DFT results

1. unsupported (011) nanosheet comprising 8 cationic layers of orthorhombic Pca21-Hf0.5Zr0.5O2, polarization along c, alternating Hf and Zr planes, 1 Cl⁻ adsorbed on the positive surface and as many H⁺ on the negative surface per 37 Å² cell: r2SCAN+rVV10 (remark: not checked against measurements) surface stress along the cell's 5.25 Å edge (positive if tensile) -0.11 N/m, surface stress perpendicular to the cell's 5.25 Å edge (positive if tensile) 3.67 N/m, magnitude of the shear surface stress along the cell's 5.25 Å edge 0.03 N/m